DFT results

compound & symmetry & system & functional & remark & result \\
\hline
rhombohedral ordered AlTe0.5Se0.5 & R3m & 2D form, 2-layer slab & PBE+D3(BJ) & doubtful & electron affinity χ 3.74 eV \\
MgCd3S2Se2 & Cm & (010) surface, 4.2 Å film & DFT-PBEsol & - & calculated energy band gap 2.29 eV \\
rocksalt yttrium nitride(110) surface & - & 6.9-Å-thick slab & DFT-PBEsol & - & IP 2.86 eV \\
L10 NiFe & P4/mmm & (101) surface, 8.2 Å film & EAM (force field) & - & E_surf 1.54 J m-2 \\
rhombohedral NaInSe2(11-20) surface & R-3m & 4.0-Å-thick slab & DFT (LDA) & - & calculated E_g (direct) 2.198 eV \\
trigonal TaMoSSe3 & P3m1 & neutral point defect V(Mo), 24 atoms per supercell & PBE+D3(BJ) & - & mean radial displacement of the defect's first coordination shell (positive outward) -0.027 angstrom; maximum host-atom displacement 0.048 angstrom \\
monoclinic ordered Zr0.5Ti0.5NbN2 & C2/m & - & DFT-PBE & - & DOS near E_F (about ±0.2 eV) 0.345 states/eV per atom \\
IrCu4Al5 & P4/m & neutral Al vacancy (8-fold site), 30-atom cell & vdW-DF-cx & - & DOS near E_F (about ±0.4 eV) 0.271 states/eV per atom \\